Calculated properties

## Al$_{2}$PAs (R3m, rhombohedral), (11$\bar{2}$0) slab, 5.9 Å slab
DFT (PBEsol) results
E$_{surf}$: 0.9 J m-2

## Zn3SSe2 (Cmc21), (100) surface, 5.9 Å film
PET-OMAD-S+D3(BJ) (machine-learned potential) results
E$_{surf}$: 0.7 J m-2

## α-quartz SiO$_{2}$ (P3$_{2}$21, trigonal), (0001) slab, 7.3 Å slab
DFT (r2SCAN) results
E$_{surf}$: 2.6 J m-2
experimental value: SiO2 (quartz, P3121): mean surface energy = 0.78 J/m² (powder)

## Tl3AsSe2S (Cm), (010) surface, 4.8 Å film
SevenNet-l3i5 (machine-learned potential) results
E$_{surf}$: 0.1 J m-2

## NbMnP (niobium manganese phosphide) (Pnma, orthorhombic), (010) slab, 7.2 Å slab
DFT (PBE) results
E$_{surf}$: 2.4 J m-2

## In5PAs4 (R3m), (11-20) surface, 4.3 Å film
PET-OMat-S (machine-learned potential) results
E$_{surf}$: 0.4 J m-2

## AgAlSSe (Cc, monoclinic), (010) slab, 8.2 Å slab
DFT (LDA) results
remark: doubtful: it includes the strain energy of another functional's geometry
E$_{surf}$: 0.5 J m-2

## zinc-blende CdS, (110) slab, 12.4 Å slab
DFT (PBE) results
remark: doubtful: it includes the strain energy of another functional's geometry
E$_{surf}$: 0.3 J m-2